{"formula": "the gas-phase dissociative ionization e⁻ + LaCp2(SiH3) → LaCp(SiH3)⁺ (rearranged) + Cp + 2 e⁻", "xc": "B2GP-PLYP-D3(BJ)//ωB97X-D3(BJ)", "remark": "not checked against measurements", "thermochemical threshold energy at 0 K [eV]": 9.50}
{"formula": "gas-phase dissociative ionization e⁻ + Ru(vtms)(CO)4 → Ru(vtms)(CO)3 + CO⁺ + 2 e⁻", "case": "vtms: vinyltrimethylsilane", "xc": "PBE0-D3(BJ)//ωB97X-D3(BJ)", "remark": "not checked against measurements", "thermochemical threshold energy at 0 K [eV]": 15.33}
{"formula": "gas-phase dissociative ionization e⁻ + Cu(nacnac)(N2) → Cu(nacnac) + N2⁺ + 2 e⁻", "case": "nacnac: N,N'-dimethyl-2,4-pentanediiminato", "xc": "PBE0-D3(BJ)//ωB97X-D3(BJ)", "remark": "not checked against measurements", "thermochemical threshold energy at 0 K [eV]": 16.36}
{"formula": "gas-phase dissociative electron attachment e⁻ + Hf(vinyl)(NMe2)3 → Hf(vinyl)(NMe2)2⁻ + NMe2", "xc": "r2SCAN-D4//ωB97X-D3(BJ)", "remark": "not checked against measurements", "thermochemical threshold energy at 0 K [eV]": 3.82}
{"formula": "the gas-phase dissociative ionization e⁻ + Sn(tBu)(NMe2)2 → Sn(tBu)(NMe2) + NMe2⁺ (rearranged) + 2 e⁻", "xc": "ωB97M-V//ωB97X-D3(BJ)", "remark": "not checked against measurements", "thermochemical threshold energy at 0 K [eV]": 6.95}
{"formula": "the gas-phase dissociative electron attachment e⁻ + TeH(hmds) → Te(hmds)⁻ + H", "case": "hmds: bis(trimethylsilyl)amido", "xc": "PBE0-D3(BJ)//ωB97X-D3(BJ)", "remark": "not checked against measurements", "thermochemical threshold energy at 0 K [eV]": 0.55}
{"formula": "gas-phase dissociative ionization e⁻ + Ru(vtms)(CO)3 → Ru(vtms)(CO)2⁺ + CO + 2 e⁻", "case": "vtms: vinyltrimethylsilane", "xc": "PBE0-D3(BJ)//ωB97X-D3(BJ)", "remark": "not checked against measurements", "thermochemical threshold energy at 0 K [eV]": 8.16}
{"formula": "gas-phase dissociative ionization e⁻ + Zr(GeH3)(NMe2)3 → Zr(NMe2)3⁺ + GeH3 + 2 e⁻", "xc": "B2GP-PLYP-D3(BJ)//ωB97X-D3(BJ)", "remark": "not checked against measurements", "thermochemical threshold energy at 0 K [eV]": 8.15}